DFT results

Task: estimate the DFT-PBEsol result for a neutral Ta vacancy in TaNbO5 (Pmc21) (28-atom cell).
Answer: mean outward displacement of first-shell atoms from the defect site 0.098 angstrom and maximum atomic displacement in the host lattice 0.545 angstrom

Task: estimate the DFT-PBEsol result for a neutral missing Li atom (site 2 of 3) in Li2MgSi (P-43m, cubic) (simulation box of 32 atoms).
Answer: mean outward displacement of first-shell atoms from the defect site -0.384 angstrom and maximum atomic displacement in the host lattice 0.780 angstrom

Task: estimate the rev-vdW-DF2 result for a neutral missing Ge atom (site 2 of 2) in Ge2SbGaTe5 (P3m1, trigonal) (simulation box of 36 atoms).
Answer: mean outward displacement of first-shell atoms from the defect site -0.059 angstrom and maximum atomic displacement in the host lattice 0.368 angstrom

Q: What does DFT-PBEsol give for a neutral Ga-on-As antisite (site 2 of 2) in Ga3AlP2As2 (P3m1, trigonal) (simulation box of 32 atoms)?
A: The mean outward displacement of first-shell atoms from the defect site is 0.004 angstrom and the maximum atomic displacement in the host lattice is 0.069 angstrom.

Q: What does DFT-r2SCAN give for a neutral missing Si atom in LuScSi2O7 (C2, monoclinic) (simulation box of 33 atoms)?
A: The mean outward displacement of first-shell atoms from the defect site is 0.201 angstrom and the maximum atomic displacement in the host lattice is 0.700 angstrom.

Q: What does DFT-PBEsol give for a neutral missing O atom (next to 3 Ge) in SnGeO4 (Pmn2_1, orthorhombic) (simulation box of 24 atoms)?
A: The mean outward displacement of first-shell atoms from the defect site is -0.008 angstrom and the maximum atomic displacement in the host lattice is 0.152 angstrom.

Task: estimate the DFT-r2SCAN result for a neutral Si-on-C antisite (site 3 of 3) in SnSi4C5 (I-4m2, tetragonal) (simulation box of 50 atoms).
Answer: mean outward displacement of first-shell atoms from the defect site 0.254 angstrom and maximum atomic displacement in the host lattice 0.271 angstrom

Q: What does DFT-PBE give for a neutral missing In atom in indium monoantimonide-I (simulation box of 32 atoms)?
A: The mean outward displacement of first-shell atoms from the defect site is -0.432 angstrom and the maximum atomic displacement in the host lattice is 0.432 angstrom.